According to MACE-MPA-0 (machine-learned potential), tetragonal Ag1 Au2 Ba4 Cu1 O8 in I4/mmm, #139 has a Hill-averaged shear modulus G<sub>H</sub> of 14.49 GPa, an E<sub>Hill</sub> of 39.81 GPa, a max. Γ phonon freq. (computed cell) of 547.5 1/cm, a formation energy referenced to the P4/mmm phases of Ba<sub>2</sub>CuAuO<sub>4</sub> and Ba<sub>2</sub>AgAuO<sub>4</sub> of -8.443 meV per atom and a Hill-averaged Poisson ratio of 0.374.
According to vdW-DF2, the (110) face of monoclinic ordered Ba<sub>0.5</sub>Sr<sub>1.5</sub>Cu in C2/m, #12 (film 8.3 angstroms in thickness) has a work function φ of 2.89 eV.
According to DFT (r2SCAN), a substitutional magnesium impurity at the indium site in rhombohedral Ag3 Au1 In1 in R3m, #160 (site fraction 1/7) has a lattice parameter a of 3.001 Å, a c-axis length of 35.36 Å, an average distance from the impurity site to the 12 nearest atoms of 2.972 Å and a relative change in volume per atom of -1.093 %.
At the DFT (r2SCAN) level, monoclinic ordered Rb<sub>0.5</sub>K<sub>0.5</sub>InSbH in Pm, #6 shows a formation energy referenced to the R3m phases of KInSbH and RbInSbH of 0.486 meV per atom.
According to hybrid DFT (HSE06), orthorhombic Au4 Nb1 Ta2 Zr3 in Amm2, #38 has a calculated band-gap energy of 0.00 eV.
According to r2SCAN+rVV10+SOC, the (110) face of tetragonal Au2 Cu1 Sc3 in P4/mmm, #123 (film 7.0 angstroms in thickness) (remark: doubtful: it includes the strain energy of another functional's geometry) has a surface energy σ of 1.50 J/m2.
At the DFT (r2SCAN) level, Pb substituting for Pt in CaPt2O4 in P42/mmc (1 in 8) shows an average DOS within approximately ±0.4 eV of the Fermi level of 0.629 states/eV per atom.
According to DFT (PBEsol), a substitutional silicon impurity at the arsenic site (9-fold site) in hexagonal As4 Ru6 Y1 in P-6m2, #187 (site fraction 1/12) has an average DOS within approximately ±0.4 eV of the Fermi level of 0.603 states/eV per atom.
According to hybrid DFT (HSE06), the (10-10) surface of Mg4AuZn3 in R-3m (5.3 Å film) has a work function φ of 3.77 eV.
According to DFT (LDA), the (110) surface of BaSn2Te3 in Pmc21 (4.1 Å film) (remark: doubtful: it includes the strain energy of another functional's geometry) has a surface energy σ of 0.41 J/m2.
At the DFT (r2SCAN) level, the (11-20) surface of Co5Cu in P-6m2 (4.9 Å film) shows a work function φ of 4.56 eV.
According to SevenNet-0 (machine-learned potential), a substitutional calcium impurity at the strontium site (next to 4 Rh and 4 Si) in tetragonal ordered SrRhGe<sub>0.5</sub>Si<sub>0.5</sub> in P4mm, #99 (site fraction 1/8) (remark: doubtful: it relaxed to a cell whose proportions differ from the given one's by over 8%) has a substitutional energy of -0.21 eV.